Simulation summary

DFT-r2SCAN gives an O atom (neighbours In at 2.15 Å (which has 5 O), In at 2.16 Å (6 O), In at 2.16 Å (6 O), In at 2.33 Å (6 O); 2.38 Å from the defect) at interstitial H (charge -1; as H on metal; nearest metals In at 1.7 Å, In at 2.2 Å, In at 2.6 Å, In at 2.8 Å and In at 2.9 Å) in In$_2$O$_3$ (amorphous) (remark: such values missed their lab check; a learned potential made the glass; usually not the lowest form at this charge) a ¹⁷O C_Q of 2.41 MHz and a quadrupolar asymmetry of 0.73.
DFT-r2SCAN predicts that Al on Cd's site at the Te core of the 30° Shockley partial in CdTe (space group F-43m) (Burgers vector 1/6⟨112⟩, line along ⟨110⟩, glide plane (111), lowest core structure found, one defect per 18.5 Å of line) has a distance between aluminum and its closest atom in the bulk, charge +1 of 2.66 angstrom and a Löwdin charge of Al in the bulk, charge state +1 of 0.26 e.
HSE06 on r²SCAN geometries gives As vacancy at the Ga-type core of a perfect 60-degree dislocation in GaAs (space group F$\bar{4}$3m, #216) (Burgers vector 1/2⟨110⟩, line along ⟨110⟩, glide plane (111), core structure: glide set, with a 5/7 ring and a single period, one defect per 16.0 Å of line) (remark: not checked against measurements; includes the potential of a charged line, which depends on the cell) an ε(+1/-1) − E$_{VBM}$,bulk at the core of 0.35 eV.
r²SCAN ΔSCF on r²SCAN+rVV10 geometries gives a C atom (bonded to 3 H and C) of intact adsorbed EtSH on hydroxylated wurtzite ZnO(0001) with a bridging OH density of 5.6 × 10¹⁴ cm⁻² (coverage 0.92 per nm²) (remark: not checked against measurements; the slab has an unscreened polarization field; at best metastable, as a reacted form is lower; a bond of the surface opens) a binding-energy shift of the C 1s photoelectron peak relative to C attached to 3 H and one C in gaseous ethanethiol of -1.96 eV, an initial-state part of the C 1s shift (relative to C bonded to 3 H and C in gaseous EtSH) of -0.53 eV and a final-state (screening) part of the C 1s shift (relative to C bonded to 3 H and C in gaseous EtSH) of -1.43 eV.
r²SCAN+rVV10 predicts that Hf$_{0.5}$Zr$_{0.5}$O$_2$ (Pca2₁) ((011) film at 0% biaxial strain, one quasi-random Hf16Zr16O64 cell) has an average bond distance of Hf to its bonded neighbors of 2.133 angstrom.
HSE06-D3(BJ)//r²SCAN+rVV10 gives the reaction Al* + 3 F* + 2 Al(CH3)3(g) → Al vacancy + 3 AlF(CH3)2(g) at a top Al atom (originally bonded to 6 F) on 6-fold site of α-AlF$_3$(01$\bar{1}$2) (1.92 nm² cell) (remark: r2SCAN+rVV10 missed its lab check on which materials etch) a total reaction energy per atom removed of 4.76 eV.
DFT-r2SCAN gives Mo in place of Al at the Σ = 9 (221) symmetric tilt grain boundary (tilt axis [1$\bar{1}$0]) in CsCl-type NiAl (substituting for Al 2.2 Å from the boundary plane, one solute atom per 0.74 nm²) (remark: not checked against measurements) a segregation energy from substitutional solution in the NiAl bulk (negative when the solute is bound) of -0.92 eV.
DFT-PBEsol predicts that Cu diffusion along the coincidence interface of Ru(0001) with Ti(0001) (matched at 16:13 surface cells, rotated by 13.9°, Ti strained by 2.2% and 2.2%) (remark: the same calculation in r2SCAN missed its lab check; an idealized interface; metastable, as the host can rebuild around the defect) has a Q = E$_f$ + E$_m$ along [2$\bar{1}$$\bar{1}$0] (E$_f$ = 0 if no defect must form) of 1.65 eV, a Q = E$_f$ + E$_m$ along [01$\bar{1}$0] (E$_f$ = 0 if no defect must form) of 1.65 eV, an activation energy difference relative to bulk diffusion, along the easiest direction of -3.37 eV and an activation energy of the triple product sδD_gb minus that of bulk diffusion (easiest direction) of -3.98 eV.